Computed values

Co at the (11-21)[1-100] symmetric tilt boundary in hexagonal close-packed Ru, substituting for Ru, 1.19 solute atoms per nm² / PBEsol (remark: the functionals differ on the solute's moment) / Co dopant magnetic moment: 0.64 Bohr magnetons